{"formula": "decomposition of adsorbed HCN to adsorbed CH and adsorbed N on silicon-terminated NbSi2(10-12) with 3.9 preadsorbed silicon atoms per square nanometer", "case": "in-plane cell area 1.53 nm²", "xc": "rev-vdW-DF2", "remark": "the search may have missed a lower arrangement of the layer", "length of the breaking C-N bond in the transition state [Å]": 2.24, "modulus of the imaginary harmonic frequency of the transition structure on a rigid slab [1/cm]": 323, "q_Bader(ads) at the TS [e]": -3.17, "zero-point vibrational energy correction to the forward reaction barrier [eV]": -0.08}
{"formula": "the reaction (CH3)3CNH2* → CH3C(CH3)CH3* + NH2* on Hf/N-terminated HfN(100)", "xc": "rev-vdW-DF2", "length of the breaking C-N bond in the transition state [Å]": 2.26, "modulus of the imaginary harmonic frequency of the transition structure on a rigid slab [1/cm]": 246, "q_Bader(ads) at the TS [e]": -0.57, "zero-point vibrational energy correction to the forward reaction barrier [eV]": -0.20}